DFT results

Q: What does r²SCAN give for BaAl(BO3)F2 [P63/m] (at 300 K)?
A: The upper cut-off frequency enclosing 50% of the integrated spectral thermal conductivity κ(ω) for 100 nm grains is 84 cm^-1 and the upper cut-off frequency enclosing 90% of the integrated spectral thermal conductivity κ(ω) for 100 nm grains is 420 cm^-1.

Task: estimate the HSE06 + spin-orbit coupling result for free holes in potassium uranium oxide (K4UO5) [P-1] (remark: The holes are so heavy that they may hop rather than move in bands, which the calculation assumes).
Answer: (PF/τ)_max (300 K) 4.0 ×10¹⁰ W/(m K² s), (PF/τ)_max (600 K) 3.0 ×10¹⁰ W/(m K² s) and (PF/τ)_max (900 K) 2.3 ×10¹⁰ W/(m K² s)